First-principles data

PBE0-D3(BJ)/SMD//B3LYP-D4 gives Ge–Si bond cleavage in GeH2(SiH3)-SiH3 (a cluster model of SiGe) by HF2⁻ in aqueous solution (1 further explicit water, etchant at 1 mol/L, direct path with no adduct) (remark: this method missed its lab check; with so few waters the separated reactants lie too high, so the etchant seems too reactive) a Gibbs energy of the reactant complex relative to the separated reactants (25 °C) of 34.4 kJ/mol, a Gibbs energy of the transition state relative to the separated reactants (Si-F forms, Ge-F forms, Ge-Si breaks and H transfer, 25 °C) of 162.5 kJ/mol and a Gibbs energy of the product complex relative to the separated reactants (25 °C) of 45.2 kJ/mol.